DFT results

We ran HISS on an O vacancy complexed with NH near the o-HfO2(100)/a-SiO2 heterointerface (0.3 Å into the orthorhombic HfO2 from interface 1) (remark: one site in one model; the passivant doesn't stay bonded at the defect; includes a wider rearrangement of the stack; its depth differs with its charge; the same calculation in HSE06 missed its lab check) and found that its transition level above valence band of orthorhombic HfO2 (+4/+3) is 1.57 eV and its transition level above valence band of orthorhombic HfO2 (+3/0) is 2.35 eV.